DFT results

a-InGaZnO (In:Ga:Zn = 3:1:2), In atom (bonded to 5 O; 2.81 Å from the defect) at interstitial H (charge -1; as H on metal; nearest metals In at 1.8 Å, Zn at 1.8 Å, In at 2.8 Å, Zn at 2.8 Å and Zn at 3.0 Å) by LAK on r2SCAN geometries (remark: such values missed their lab check, which had only other elements; a learned potential made the glass; usually not the lowest form at this charge; includes a lasting rearrangement of the glass) → indium-115 quadrupolar coupling C_Q -271 MHz
a-InGaZnO (In:Ga:Zn = 5:1:3), In atom (bonded to 5 O; 3.28 Å from the defect) at interstitial H (charge -1; as H on metal; nearest metals Zn at 1.7 Å, Zn at 1.8 Å, Zn at 1.9 Å, In at 3.3 Å and In at 3.3 Å) by r²SCAN (remark: such values missed their lab check, which had only other elements; a learned potential made the glass; usually not the lowest form at this charge) → indium-115 quadrupolar coupling C_Q -274 MHz, asymmetry η_Q of the quadrupole coupling tensor 0.74
non-crystalline In2O3, In atom (bonded to 6 O; 3.77 Å from the defect) at an O vacancy holding one H (charge +1; as H on metal; the missing O was bonded to 4 In; nearest metals In at 2.0 Å, In at 2.5 Å, In at 2.6 Å, In at 3.0 Å and In at 3.7 Å) by r²SCAN (remark: such values missed their lab check, which had only other elements; a learned potential made the glass) → indium-115 quadrupolar coupling C_Q 180 MHz, asymmetry η_Q of the quadrupole coupling tensor 0.49
amorphous InGaZnO4 (cooled at 270 K/ps), In atom (bonded to 5 O at 2.07 to 2.20 Å), defect-free, quenched sample 2 by r2SCAN with semicore states (remark: such values missed their lab check, which had only other elements; a learned potential made the glass) → indium-115 quadrupolar coupling C_Q -201 MHz